crystal & symmetry & case & functional & remark & result \\
\hline
ZrNbGa & P4/nmm & (100) surface, 9.6 Å film & WC & - & work function 3.77 eV \\
GdVO4 & I41/amd & Sr substituting for Gd, 1 in 6 & hybrid DFT (HSE06) & - & theoretical largest spacing between adjacent energy levels near the Fermi level 4.066 eV; theoretical energy separation between the highest filled and lowest empty states 0.000 eV; total magnetization of the cell 34 Bohr magnetons; maximum site-projected spin moment 6.846 Bohr magnetons \\
(11-20) LiBaBi surface & #194 & 5.0 Å thick film & mBEEF & - & E$_{vac}$ − E$_{CBM}$ 2.22 eV \\
corundum-type divanadium trioxide & - & Pb at the vanadium position, 1 of 16 replaced & DFT (PBEsol) & doubtful & D(E) averaged from about 0.4 eV below to about 0.4 eV above E$_F$ 0.674 states/eV per atom; spin polarisation near the Fermi level 35.45 %; maximum site-projected spin moment 1.338 Bohr magnetons \\
Mo$_5$B$_2$P & #69 & C at the B position, 1 of 8 replaced & DFT (r2SCAN) & - & D(E) averaged from about 0.4 eV below to about 0.4 eV above E$_F$ 0.624 states/eV per atom \\
Si$_5$C$_7$ & #6 & As at the Si position (site 5 of 5), 1 of 20 replaced & hybrid DFT (HSE06) & doubtful: it includes the strain energy of another functional's geometry & ΔE$_{sub}$ 2.59 eV \\
Fe$_7$InN$_2$ & #225 & P at the N position, 1 of 8 replaced & DFT (PBEsol) & - & ΔE$_{sub}$ 1.18 eV \\
(100) ordered Cd$_{0.2}$Hg$_{0.2}$Zn$_{0.6}$Se surface & #44 & 8.2 Å thick film & DFT-LDA & - & theoretical E$_g$ (direct) 1.100 eV \\
SrMg$_6$Ga$_2$ & #123 & neutral Mg vacancy (site 3 of 3), 36 atoms per supercell & BEEF-vdW & - & D(E) averaged from about 0.4 eV below to about 0.4 eV above E$_F$ 0.428 states/eV per atom \\
HfCo5 & F-43m & - & DFT (PBEsol) & - & D(E) averaged from about 0.4 eV below to about 0.4 eV above E$_F$ 1.365 states/eV per atom; spin polarisation near the Fermi level -66.62 %; maximum site-projected spin moment 1.637 Bohr magnetons \\
Zn5STe4 & Imm2 & - & DFT-LDA & - & direction-averaged hole mass m$_h$ (harmonic mean) 0.370 m₀ \\
Sc4Au2AgGa & R-3m & (11-20) surface, 11.9 Å film & vdW-DF-C09 & doubtful: it includes the strain energy of another functional's geometry & surface formation energy 1.58 J/m^2 \\